With transition-state theory on optB88-vdW//r²SCAN+rVV10, we obtain for the reaction Ru(EtCp)(dmpd) → C14H19Ru* + H* (by C-H scission; Ru(EtCp)(dmpd) = (2,4-dimethylpentadienyl)(ethylcyclopentadienyl)ruthenium) on bare (0001) face of cobalt (0.84 nm² surface unit cell, gas-phase pressure of 10 Pa) (remark: r2SCAN+rVV10 missed its lab check on sticking probabilities; a lower, reacted state exists; assumes that the H is carried off; crowded by its periodic images; the saddle may be that of another motion) a log10 of the net rate per site in s⁻¹, ignoring competing reactions (150 °C) of 4.2, a log10 of the net rate per site in s⁻¹, ignoring competing reactions (250 °C) of 4.1, a log10 of the net rate per site in s⁻¹, ignoring competing reactions (350 °C) of 3.9 and a log10 of the net rate per site in s⁻¹, ignoring competing reactions (450 °C) of 3.5.

With transition-state theory on r²SCAN+rVV10, we obtain for the reaction Ru(tmm)(CO)3 → Ru(tmm)(CO)2* + CO* (Ru(tmm)(CO)3 = tricarbonyl(trimethylenemethane)ruthenium) at a full inhibitor layer of diethyl disulfide (bound by Et2S2 → 2 C2H5S*; 2.8 per nm²), less one molecule per cell, on bare TiN(100) (1.78 nm² cell, gas at 10 Pa) (remark: not checked against measurements; a higher saddle may lie on the way; no saddle was found; other bonds change too; the product can fall back, so it assumes a further step that takes 1 s; the products lie above the transition state; with estimated vibrations) a log10 of the net rate per site in s⁻¹, ignoring competing reactions (150 °C) of -21.9, a log10 of the net rate per site in s⁻¹, ignoring competing reactions (250 °C) of -20.3 and a log10 of the net rate per site in s⁻¹, ignoring competing reactions (350 °C) of -19.2.

With transition-state theory on r²SCAN+rVV10, we obtain for the reaction MoO2Cl2 → MoO2Cl* + Cl* at a full inhibitor layer of aniline (bound by aniline → C6H6N* + ½ H2; 3.7 per nm²) on bare (110) face of copper (1.08 nm² surface unit cell, gas-phase pressure of 10 Pa) (remark: not checked against measurements; an inhibitor lifts off the surface, over an unknown barrier; from a constrained structure, not a true saddle; includes a rearrangement of the surface; the inhibitors move aside, over an unknown barrier; the top may be a constrained point on the way into the layer; with estimated vibrations) a log10 of the net rate per site in s⁻¹, ignoring competing reactions (250 °C) of -6.4, a log10 of the net rate per site in s⁻¹, ignoring competing reactions (400 °C) of -5.1 and a log10 of the net rate per site in s⁻¹, ignoring competing reactions (550 °C) of -4.2.

With transition-state theory on r²SCAN+rVV10, we obtain for the reaction O-H* + HfCp(NMe2)3 → O-Hf(C5H5)(NMe2)2* + HNMe2 (HfCp(NMe2)3 = (cyclopentadienyl)tris(dimethylamido)hafnium) at a full inhibitor layer of 1,2,4-triazole (bound by triazole + OH* → C2H2N3* + H2O; 4.2 per nm²), less one molecule per cell, on amorphous HfO2 with 6.7 OH per nm² (1.19 nm² cell, gas at 10 Pa) (remark: not checked against measurements; a surface atom is drawn up, over an unknown barrier; from a constrained structure, not a true saddle; one patch of a glass that a learned potential made; the top may be a constrained point on the way into the layer; with estimated vibrations) a log10 of the net rate per site in s⁻¹, ignoring competing reactions (150 °C) of -10.5, a log10 of the net rate per site in s⁻¹, ignoring competing reactions (250 °C) of -9.7 and a log10 of the net rate per site in s⁻¹, ignoring competing reactions (350 °C) of -9.1.

With transition-state theory on r²SCAN+rVV10, we obtain for the reaction [C2H5O]* + Hf(NMe2)4 → NMe2* + [C2H5O]Hf(NMe2)3 (Hf(NMe2)4 = tetrakis(dimethylamido)hafnium) at a full inhibitor layer of ethanol (bound by EtOH → C2H5O* + ½ H2; 7.8 per nm²) on bare cubic-phase TaN(100) with a distortion (1.54 nm² surface unit cell, gas-phase pressure of 10 Pa) (remark: not checked against measurements; a structure isn't fully relaxed; a surface atom is drawn up, over an unknown barrier; from a constrained structure, not a true saddle; its electronic state is in doubt; the final products' energy is unknown; the ideal slab's distortion is peculiar to this cell; with estimated vibrations) a log10 of the net rate per site in s⁻¹, ignoring competing reactions (150 °C) of -49.7, a log10 of the net rate per site in s⁻¹, ignoring competing reactions (250 °C) of -41.9 and a log10 of the net rate per site in s⁻¹, ignoring competing reactions (350 °C) of -36.5.

Calculations on the reaction Ru(EtCp)2 → C14H17Ru* + H* (by C-H scission; Ru(EtCp)2 = bis(ethylcyclopentadienyl)ruthenium) at a full inhibitor layer of bis(dimethylamino)dimethylsilane (bound by SiMe2(NMe2)2 + H* → SiC4H12N* + C2H7N; 1.9 per nm²) on model Ru native oxide: disordered RuO$_2$ overlayer on Ru(0001), 3.8 OH per nm² (1.57 nm² surface unit cell, gas-phase pressure of 10 Pa) with transition-state theory on r²SCAN+rVV10 (remark: not checked against measurements; an unconfirmed saddle; one patch of a glass that a learned potential made; the product can fall back, so it assumes a further step that takes 1 s; with estimated vibrations) yield a log10 of the net rate per site in s⁻¹, ignoring competing reactions (150 °C) of -34.9, a log10 of the net rate per site in s⁻¹, ignoring competing reactions (250 °C) of -31.0 and a log10 of the net rate per site in s⁻¹, ignoring competing reactions (350 °C) of -28.4.

With transition-state theory on rev-vdW-DF2//r²SCAN+rVV10, we obtain for the reaction Si-H* + MoOCl4 → Si-(MoOCl4·H)* on Si(100)-(2×1):H with one H per dimer atom (1.18 nm² surface unit cell, gas-phase pressure of 10 Pa) (remark: this method missed its lab check on sticking probabilities; a higher saddle may lie on the way; an electron probably moves on adsorption; its electronic state is in doubt; the product can fall back, so it assumes a further step that takes 1 s; with estimated vibrations) a log10 of the net rate per site in s⁻¹, ignoring competing reactions (150 °C) of -8.0, a log10 of the net rate per site in s⁻¹, ignoring competing reactions (250 °C) of -8.9, a log10 of the net rate per site in s⁻¹, ignoring competing reactions (350 °C) of -9.4 and a log10 of the net rate per site in s⁻¹, ignoring competing reactions (450 °C) of -9.8.

With transition-state theory on rev-vdW-DF2//r²SCAN+rVV10, we obtain for the reaction Ru(Et-chd)* + H2 → RuH(Et-chd·H)* on amorphous Ta2O5 with 4.7 OH per nm², carrying the product of Ru(PhEt)(Et-chd) → RuC8H12* + C8H10* (and then C8H10 leaves to the gas) (1.27 nm² surface unit cell, gas-phase pressure of 10 Pa) (remark: not checked against measurements; a barrierless path may exist; a lower path may exist; includes a rearrangement of the surface; one patch of a glass that a learned potential made; the path runs on past a lower product; the precursor's own reaction is doubtful; the product can fall back, so it assumes a further step that takes 1 s; the slab has a lower form; with estimated vibrations) a log10 of the net rate per site in s⁻¹, ignoring competing reactions (150 °C) of -18.7, a log10 of the net rate per site in s⁻¹, ignoring competing reactions (250 °C) of -17.3, a log10 of the net rate per site in s⁻¹, ignoring competing reactions (350 °C) of -16.4 and a log10 of the net rate per site in s⁻¹, ignoring competing reactions (450 °C) of -15.7.

With transition-state theory on HSE06-D3(BJ)//r²SCAN+rVV10, we obtain for the reaction MoOF3* + H2 → MoHF3(OH)* on AlN(0001), with NH2 on three in four of the top Al atoms and NH3 on the rest, carrying the product of N-H* + MoOF4 → N-MoOF3* + HF (1.00 nm² cell, gas at 10 Pa) (remark: not checked against measurements; the adsorbed and transition states count from slightly different forms of the surface; the polar slab has an unscreened field; the precursor's own reaction is doubtful; the product can fall back, so it assumes a further step that takes 1 s; the reference surface relaxed to a lower form; with estimated vibrations) a log10 of the net rate per site in s⁻¹, ignoring competing reactions (150 °C) of -20.9, a log10 of the net rate per site in s⁻¹, ignoring competing reactions (250 °C) of -19.1, a log10 of the net rate per site in s⁻¹, ignoring competing reactions (350 °C) of -17.9 and a log10 of the net rate per site in s⁻¹, ignoring competing reactions (450 °C) of -17.1.

With transition-state theory on rev-vdW-DF2//r²SCAN+rVV10, we obtain for the reaction Hf(NEtMe)4 → Hf(NEtMe)3* + NEtMe* (Hf(NEtMe)4 = tetrakis(ethylmethylamido)hafnium) on bare WC(0001), W termination (0.88 nm² surface unit cell, gas-phase pressure of 10 Pa) (remark: this method missed its lab check on sticking probabilities; a lower, reacted state exists; crowded by its periodic images; the product can fall back, so it assumes a further step that takes 1 s; with estimated vibrations) a log10 of the net rate per site in s⁻¹, ignoring competing reactions (150 °C) of -8.6, a log10 of the net rate per site in s⁻¹, ignoring competing reactions (250 °C) of -7.2, a log10 of the net rate per site in s⁻¹, ignoring competing reactions (350 °C) of -6.2 and a log10 of the net rate per site in s⁻¹, ignoring competing reactions (450 °C) of -5.5.

With transition-state theory on HSE06-D3(BJ)//r²SCAN+rVV10, we obtain for the reaction [C2H3O2]* + Mo(PhEt)2 → [C2H3O2]Mo(PhEt)* + PhEt (Mo(PhEt)2 = bis(ethylbenzene)molybdenum) at a full inhibitor layer of acetic acid (bound by AcOH + OH* → C2H3O2* + H2O; 3.4 per nm²), less one molecule per cell, on a-SiO$_2$ with a surface OH coverage of 4.1 per nm² (1.45 nm² surface unit cell, gas-phase pressure of 10 Pa) (remark: not checked against measurements; a structure isn't fully relaxed; from a constrained structure, not a true saddle; one patch of a glass that a learned potential made; the constraint may raise the top; the products lie above the transition state; the separated products may be too high; the slab has a lower form; with estimated vibrations) a log10 of the net rate per site in s⁻¹, ignoring competing reactions (150 °C) of -17.9, a log10 of the net rate per site in s⁻¹, ignoring competing reactions (250 °C) of -13.8 and a log10 of the net rate per site in s⁻¹, ignoring competing reactions (350 °C) of -11.5.

Calculations on the reaction Ru(CO)3(dmbd·H)* + H2 → RuH(CO)3* + dmbd·H2 on amorphous WO3 with 4.1 OH per nm² (a model of tungsten's native oxide), carrying the product of O-H* + Ru(dmbd)(CO)3 → O-Ru(CO)3(dmbd·H)* (1.46 nm² surface unit cell, gas-phase pressure of 10 Pa) with transition-state theory on HSE06-D3(BJ)//r²SCAN+rVV10 (remark: not checked against measurements; a higher saddle may lie on the way; one patch of a glass that a learned potential made) yield a log10 of the net rate per site in s⁻¹, ignoring competing reactions (150 °C) of -6.1, a log10 of the net rate per site in s⁻¹, ignoring competing reactions (250 °C) of -4.2, a log10 of the net rate per site in s⁻¹, ignoring competing reactions (350 °C) of -2.9 and a log10 of the net rate per site in s⁻¹, ignoring competing reactions (450 °C) of -1.9.

Calculations on the reaction Ru(CO)3(chd·H)* + H2 → Ru(CO)2(chd·H)(H2)* + CO on amorphous TiO2 with 4.1 OH per nm², carrying the product of O-H* + Ru(chd)(CO)3 → O-Ru(CO)3(chd·H)* (1.46 nm² cell, gas at 10 Pa) with transition-state theory on r²SCAN+rVV10 (remark: not checked against measurements; a lower path may exist; one patch of a glass that a learned potential made; the ligand could probably leave far faster unaided; with estimated vibrations) yield a log10 of the net rate per site in s⁻¹, ignoring competing reactions (150 °C) of -13.9, a log10 of the net rate per site in s⁻¹, ignoring competing reactions (250 °C) of -10.6, a log10 of the net rate per site in s⁻¹, ignoring competing reactions (350 °C) of -8.4 and a log10 of the net rate per site in s⁻¹, ignoring competing reactions (450 °C) of -6.8.

With transition-state theory on rev-vdW-DF2//r²SCAN+rVV10, we obtain for the reaction Ru(tmm)(CO)3 → Ru(tmm)(CO)2* + CO* (Ru(tmm)(CO)3 = tricarbonyl(trimethylenemethane)ruthenium) at a full inhibitor layer of aniline (bound by aniline → C6H6N* + ½ H2; 2.7 per nm²) on bare (110) face of tungsten (1.48 nm² surface unit cell, gas-phase pressure of 10 Pa) (remark: not checked against measurements; the product can fall back, so it assumes a further step that takes 1 s; with estimated vibrations) a log10 of the net rate per site in s⁻¹, ignoring competing reactions (150 °C) of -2.2, a log10 of the net rate per site in s⁻¹, ignoring competing reactions (250 °C) of -5.0 and a log10 of the net rate per site in s⁻¹, ignoring competing reactions (350 °C) of -6.9.

With transition-state theory on HSE06-D3(BJ)//r²SCAN+rVV10, we obtain for the reaction N-H* + RuCp2 → N-Ru(C5H5)* + CpH (RuCp2 = bis(cyclopentadienyl)ruthenium) on amorphous Si2N2O with 1.7 NH2, 3.4 OH and 3.4 NH per nm² (1.18 nm² cell, gas at 10 Pa) (remark: r2SCAN+rVV10 missed its lab check on sticking probabilities; its edge-sharing tetrahedra may be unusually reactive; one patch of a glass that a learned potential made; the product can fall back, so it assumes a further step that takes 1 s; the slab has a lower form; with estimated vibrations) a log10 of the net rate per site in s⁻¹, ignoring competing reactions (150 °C) of -25.8, a log10 of the net rate per site in s⁻¹, ignoring competing reactions (250 °C) of -19.9, a log10 of the net rate per site in s⁻¹, ignoring competing reactions (350 °C) of -15.9 and a log10 of the net rate per site in s⁻¹, ignoring competing reactions (450 °C) of -13.0.

Calculations on the reaction Ir(acac)3 → C15H20IrO6* + H* (by C-H scission; Ir(acac)3 = tris(acetylacetonato)iridium) on bare (0001) face of ruthenium (1.57 nm² surface unit cell, gas-phase pressure of 10 Pa) with transition-state theory on optB88-vdW//r²SCAN+rVV10 (remark: r2SCAN+rVV10 missed its lab check on sticking probabilities; assumes that the H is carried off; crowded by its periodic images; the adsorbed molecule has a nearly broken bond) yield a log10 of the net rate per site in s⁻¹, ignoring competing reactions (150 °C) of 1.3, a log10 of the net rate per site in s⁻¹, ignoring competing reactions (250 °C) of 3.5, a log10 of the net rate per site in s⁻¹, ignoring competing reactions (350 °C) of 4.0 and a log10 of the net rate per site in s⁻¹, ignoring competing reactions (450 °C) of 3.9.

Calculations on the reaction Ru(CO)3(tmm·H)* + H2 → Ru(CO)2(tmm·H)(H2)* + CO on amorphous MoO3 with 4.1 OH per nm² (a model of molybdenum's native oxide), carrying the product of O-H* + Ru(tmm)(CO)3 → O-Ru(CO)3(tmm·H)* (1.46 nm² surface unit cell, gas-phase pressure of 10 Pa) with transition-state theory on rev-vdW-DF2//r²SCAN+rVV10 (remark: not checked against measurements; one patch of a glass that a learned potential made; the ligand could probably leave far faster unaided; with estimated vibrations) yield a log10 of the net rate per site in s⁻¹, ignoring competing reactions (150 °C) of -11.0, a log10 of the net rate per site in s⁻¹, ignoring competing reactions (250 °C) of -7.7, a log10 of the net rate per site in s⁻¹, ignoring competing reactions (350 °C) of -5.5 and a log10 of the net rate per site in s⁻¹, ignoring competing reactions (450 °C) of -3.9.

With transition-state theory on optB88-vdW//r²SCAN+rVV10, we obtain for the reaction C8H18O3P* + H2 → OctPO3H2 + H* at a full inhibitor layer of octylphosphonic acid (bound by OctPO3H2 + NH2* → PC8H18O3* + NH3; 4.3 per nm²) on a-Si$_3$N$_4$ slab terminated by NH$_2$ (4.3 nm⁻²) and NH (4.3 nm⁻²) (1.16 nm² surface unit cell, gas-phase pressure of 10 Pa) (remark: r2SCAN+rVV10 missed its lab check on layers' densities and losses; its edge-sharing tetrahedra may be unusually reactive; one patch of a glass that a learned potential made; the slab has a lower form) a log10 of the net rate per site in s⁻¹, ignoring competing reactions (150 °C) of -33.5, a log10 of the net rate per site in s⁻¹, ignoring competing reactions (250 °C) of -24.9, a log10 of the net rate per site in s⁻¹, ignoring competing reactions (350 °C) of -19.1 and a log10 of the net rate per site in s⁻¹, ignoring competing reactions (450 °C) of -15.1.

Calculations on the reaction O-H* + HfCp2Me2 → O-Hf(C5H5)2Me* + CH4 (HfCp2Me2 = bis(cyclopentadienyl)dimethylhafnium) on wz-CoO(0001) with 5.7 bridging OH nm⁻², as a model of the native oxide on cobalt (1.40 nm² surface unit cell, gas-phase pressure of 10 Pa) with transition-state theory on r²SCAN+rVV10 (remark: this method missed its lab check on sticking probabilities; an approximate top, which may be no true saddle; the saddle covers only part of the step) yield a log10 of the net rate per site in s⁻¹, ignoring competing reactions (150 °C) of 1.1, a log10 of the net rate per site in s⁻¹, ignoring competing reactions (250 °C) of 0.5, a log10 of the net rate per site in s⁻¹, ignoring competing reactions (350 °C) of 0.0 and a log10 of the net rate per site in s⁻¹, ignoring competing reactions (450 °C) of -0.2.

With transition-state theory on r²SCAN+rVV10, we obtain for the reaction Ru(EtCp)2 → C14H17Ru* + H* (by C-H scission, on the surface's metal atoms; Ru(EtCp)2 = bis(ethylcyclopentadienyl)ruthenium) at a full inhibitor layer of butanethiol (bound by BuSH → C4H9S* + ½ H2; 5.0 per nm²) on molybdenum (110) surface with an ordered (2×1) oxygen adlayer in three-fold hollows at half-monolayer coverage (1.82 nm² surface unit cell, gas-phase pressure of 10 Pa) (remark: not checked against measurements; a structure isn't fully relaxed; from a constrained structure, not a true saddle; the final products' energy is unknown; with estimated vibrations) a log10 of the net rate per site in s⁻¹, ignoring competing reactions (150 °C) of -38.9, a log10 of the net rate per site in s⁻¹, ignoring competing reactions (250 °C) of -31.7 and a log10 of the net rate per site in s⁻¹, ignoring competing reactions (350 °C) of -26.7.

Calculations on the reaction RuCp2 → C10H9Ru* + H* (by C-H scission; RuCp2 = bis(cyclopentadienyl)ruthenium) on bare NiSi(010) surface, indexed in Pnma with b as the shortest axis (1.13 nm² surface unit cell, gas-phase pressure of 10 Pa) with transition-state theory on optB88-vdW//r²SCAN+rVV10 (remark: r2SCAN+rVV10 missed its lab check on sticking probabilities; a higher saddle may lie on the way; assumes that the H is carried off; crowded by its periodic images; the adsorbed molecule has a nearly broken bond; the slab has a lower form; with estimated vibrations) yield a log10 of the net rate per site in s⁻¹, ignoring competing reactions (150 °C) of -3.6, a log10 of the net rate per site in s⁻¹, ignoring competing reactions (250 °C) of -0.6, a log10 of the net rate per site in s⁻¹, ignoring competing reactions (350 °C) of 1.5 and a log10 of the net rate per site in s⁻¹, ignoring competing reactions (450 °C) of 2.9.

Calculations on the reaction Ru(dmpd)2 → Ru(dmpd)* + dmpd* (Ru(dmpd)2 = bis(2,4-dimethylpentadienyl)ruthenium) on a-Al$_2$O$_3$ with a surface OH coverage of 7.2 per nm² (2.22 nm² surface unit cell, gas-phase pressure of 10 Pa) with transition-state theory on rev-vdW-DF2//r²SCAN+rVV10 (remark: this method missed its lab check on sticking probabilities; a higher saddle may lie on the way; an approximate top, which may be no true saddle; one patch of a glass that a learned potential made; other bonds change too; the product can fall back, so it assumes a further step that takes 1 s; the slab has a lower form; with estimated vibrations) yield a log10 of the net rate per site in s⁻¹, ignoring competing reactions (150 °C) of -32.0, a log10 of the net rate per site in s⁻¹, ignoring competing reactions (250 °C) of -28.7, a log10 of the net rate per site in s⁻¹, ignoring competing reactions (350 °C) of -26.5 and a log10 of the net rate per site in s⁻¹, ignoring competing reactions (450 °C) of -25.0.

With transition-state theory on HSE06-D3(BJ)//r²SCAN+rVV10, we obtain for the reaction Ru(EtCp)* + H2 → RuH* + EtCpH on hydroxylated monoclinic ZrO2(-111), with 4.5 bridging OH per nm², carrying the product of O-H* + Ru(EtCp)(dmpd) → O-Ru(EtCp)* + Hdmpd (1.33 nm² surface unit cell, gas-phase pressure of 10 Pa) (remark: not checked against measurements; a barrierless path may exist; from a constrained structure, not a true saddle; includes a rearrangement of the surface; with estimated vibrations) a log10 of the net rate per site in s⁻¹, ignoring competing reactions (150 °C) of -24.9, a log10 of the net rate per site in s⁻¹, ignoring competing reactions (250 °C) of -18.7, a log10 of the net rate per site in s⁻¹, ignoring competing reactions (350 °C) of -14.5 and a log10 of the net rate per site in s⁻¹, ignoring competing reactions (450 °C) of -11.5.

Calculations on the reaction O-H* + Hf(NMe2)4 → O-Hf(NMe2)3* + HNMe2 (Hf(NMe2)4 = tetrakis(dimethylamido)hafnium) at a full inhibitor layer of aniline (bound by aniline + OH* → C6H6N* + H2O; 4.9 per nm²) on wurtzite-phase ZnO(0001) hydroxylated to a coverage of 5.6 bridge-bonded OH per nm² (1.44 nm² surface unit cell, gas-phase pressure of 10 Pa) with transition-state theory on r²SCAN+rVV10 (remark: not checked against measurements; from a constrained structure, not a true saddle; the final products' energy is unknown; the polar slab has an unscreened field; with estimated vibrations) yield a log10 of the net rate per site in s⁻¹, ignoring competing reactions (150 °C) of -77.3, a log10 of the net rate per site in s⁻¹, ignoring competing reactions (250 °C) of -64.0 and a log10 of the net rate per site in s⁻¹, ignoring competing reactions (350 °C) of -54.9.

Calculations on the reaction Ru(tmm)(CO)3 → C7H5O3Ru* + H* (by C-H scission; Ru(tmm)(CO)3 = tricarbonyl(trimethylenemethane)ruthenium) on bare NiAl(110) surface (0.92 nm² surface unit cell, gas-phase pressure of 10 Pa) with transition-state theory on r²SCAN+rVV10 (remark: this method missed its lab check on sticking probabilities; a higher saddle may lie on the way; assumes that the H is carried off; the adsorbed molecule has a nearly broken bond; with estimated vibrations) yield a log10 of the net rate per site in s⁻¹, ignoring competing reactions (150 °C) of 4.1, a log10 of the net rate per site in s⁻¹, ignoring competing reactions (250 °C) of 4.2, a log10 of the net rate per site in s⁻¹, ignoring competing reactions (350 °C) of 4.1 and a log10 of the net rate per site in s⁻¹, ignoring competing reactions (450 °C) of 4.1.

With transition-state theory on r²SCAN+rVV10, we obtain for the reaction O-[C3H9Si]* + Hf(NMe2)4 → O-Hf(NMe2)3* + [C3H9Si]NMe2 (Hf(NMe2)4 = tetrakis(dimethylamido)hafnium) at a full inhibitor layer of (dimethylamino)trimethylsilane (bound by SiMe3(NMe2) + H* → SiC3H9* + C2H7N; 2.3 per nm²) on hydroxylated rutile SnO$_2$(110) with terminal and bridging OH at 4.7 and 4.7 per nm² respectively (1.29 nm² surface unit cell, gas-phase pressure of 10 Pa) (remark: not checked against measurements; a higher saddle may lie on the way; an electron may have moved between the precursor and the surface; an unconfirmed saddle; may be too low, as electrons probably enter the slab's coarsely sampled conduction band; other bonds change too; sensitive to the slab's thickness; the true top may be higher; with estimated vibrations) a log10 of the net rate per site in s⁻¹, ignoring competing reactions (150 °C) of -20.3, a log10 of the net rate per site in s⁻¹, ignoring competing reactions (250 °C) of -17.5 and a log10 of the net rate per site in s⁻¹, ignoring competing reactions (350 °C) of -15.5.

Calculations on the reaction Mo(NMe2)3* + H2 → MoH(NMe2)2* + HNMe2 on Cu2O(100) with 5.6 bridging OH per nm² (a model of copper's native oxide), carrying the product of O-H* + Mo(NMe2)4 → O-Mo(NMe2)3* + HNMe2 (1.43 nm² surface unit cell, gas-phase pressure of 10 Pa) with transition-state theory on r²SCAN+rVV10 (remark: not checked against measurements; a structure isn't fully relaxed; its electronic state is in doubt) yield a log10 of the net rate per site in s⁻¹, ignoring competing reactions (150 °C) of -9.2, a log10 of the net rate per site in s⁻¹, ignoring competing reactions (250 °C) of -7.1, a log10 of the net rate per site in s⁻¹, ignoring competing reactions (350 °C) of -5.6 and a log10 of the net rate per site in s⁻¹, ignoring competing reactions (450 °C) of -4.6.

With transition-state theory on rev-vdW-DF2//r²SCAN+rVV10, we obtain for the reaction C4H12NSi* + H2O → C4H13NSi + OH* at a full inhibitor layer of bis(dimethylamino)dimethylsilane (bound by SiMe2(NMe2)2 → SiC4H12N* + C2H6N*; 1.3 per nm²) on bare C54-TiSi2(001) (1.57 nm² cell, gas at 10 Pa) (remark: r2SCAN+rVV10 missed its lab check on layers' densities and losses; the slab has a lower form) a log10 of the net rate per site in s⁻¹, ignoring competing reactions (150 °C) of 3.6, a log10 of the net rate per site in s⁻¹, ignoring competing reactions (250 °C) of 3.2, a log10 of the net rate per site in s⁻¹, ignoring competing reactions (350 °C) of 2.9 and a log10 of the net rate per site in s⁻¹, ignoring competing reactions (450 °C) of 2.7.